Crystal, Space group, Theory, Shear modulus [GPa], Young's modulus [GPa]
Ca3O12PbTi4, "Pm, #6", r2SCAN, 77, 198